Simulation summary

Within DFT (LDA), CuSc2PbO6 (No. 187) is found to have a mean density of states in a window of roughly ±0.2 eV centred on EF of 0.340 states/eV per atom, a DOS spin polarization near EF of 11.28 % and a largest single-site spin moment (m_max) of 0.066 μB.
ZnTiPt2 (Fm-3m) was studied in DFT (LDA), where its mean density of states in a window of roughly ±0.2 eV centred on EF equals 0.681 states/eV per atom and its average Fermi velocity equals 4.483 10⁵ m/s.
ordered NaBa1.5Sr1.5 (No. 160) was studied in AM05, where its mean density of states in a window of roughly ±0.2 eV centred on EF equals 1.186 states/eV per atom.
Within DFT (PBE), GeSiCSn (No. 8) (ε_biax = +3% in the (001) plane) is found to have a mean density of states in a window of roughly ±0.2 eV centred on EF of 0.090 states/eV per atom, an E_strained − E_unstrained of 15.79 meV per atom and a mean in-plane stress σ∥ (positive = tensile) of 4.360 GPa.
Within PBE+D3(BJ), HfTe2 (P-3m1) (-4.5% uniaxial strain along [1-100]) is found to have a mean density of states in a window of roughly ±0.2 eV centred on EF of 0.321 states/eV per atom, an average Fermi velocity of 5.568 10⁵ m/s, an E_strained − E_unstrained of 13.42 meV per atom and a uniaxial normal stress (compression negative) of -3.324 GPa.
Al3AsSe3 (No. 160) was studied in WC (remark: doubtful), where its mean density of states in a window of roughly ±0.2 eV centred on EF equals 0.430 states/eV per atom.
Within DFT (PBE), PbHgSeTe (No. 123) (external pressure of 6 GPa) is found to have a mean density of states in a window of roughly ±0.2 eV centred on EF of 0.228 states/eV per atom and an average Fermi velocity of 7.835 10⁵ m/s.
Within RPBE, Ni2AgGe (Fm-3m) is found to have a mean density of states in a window of roughly ±0.2 eV centred on EF of 0.662 states/eV per atom and an average Fermi velocity of 5.035 10⁵ m/s.